According to r2SCAN on r2SCAN+rVV10 geometries, intact adsorbed SiH2Cl2 on amorphous Al2O3 bearing 7.2 OH groups per square nanometer (adsorbed at a surface density of 0.90 × 10¹⁴ per cm²) (remark: one small patch, and a learned potential made the glass; the surface is metastable, as it has a lower form; a bond of the surface opens) has a vacuum-level shift upon adsorption (vs. the adsorbate-free surface) of 0.45 eV. According to r2SCAN on r2SCAN+rVV10 geometries, intact adsorbed HfI4 on bare Si(100), with buckled dimers (p(2×2)) (coverage 0.85 per nm²) has a vacuum-level shift upon adsorption (vs. the adsorbate-free surface) of 0.24 eV. At the r2SCAN on r2SCAN+rVV10 geometries level, intact adsorbed MeCHO on amorphous SiO2 bearing 4.1 OH groups per square nanometer (adsorbed at a surface density of 0.69 × 10¹⁴ per cm²) (remark: one small patch, and a learned potential made the glass; the surface is metastable, as it has a lower form; at best metastable, as a reacted form is lower) shows a vacuum-level shift upon adsorption (vs. the adsorbate-free surface) of 0.18 eV. According to r2SCAN on r2SCAN+rVV10 geometries, reacted ClF3 (split into ClF2 (on Hf) and F (on Hf)) on hydroxylated m-HfO2(-111) slab with 2.3 singly coordinated and 2.3 bridge-bonded OH groups per nm² of surface (adsorbed at a surface density of 0.76 × 10¹⁴ per cm²) (remark: other products may be lower) has a vacuum-level shift upon adsorption (vs. the adsorbate-free surface) of 0.56 eV. At the r2SCAN on r2SCAN+rVV10 geometries level, intact adsorbed SiH2I2 on amorphous Si3N4 with NH2 and NH surface densities of 4.3 and 4.3 nm⁻², respectively (adsorbed at a surface density of 0.86 × 10¹⁴ per cm²) (remark: one small patch, and a learned potential made the glass; the surface is metastable, as it has a lower form; partly dissociated, with a bond stretched by over 18%) shows a vacuum-level shift upon adsorption (vs. the adsorbate-free surface) of 1.73 eV. At the r2SCAN on r2SCAN+rVV10 geometries level, intact adsorbed trisilylamine on bare amorphous InGaZnO4 (coverage 0.86 per nm²) (remark: one small patch, and a learned potential made the glass; at best metastable, as a reacted form is lower) shows a vacuum-level shift upon adsorption (vs. the adsorbate-free surface) of -0.47 eV.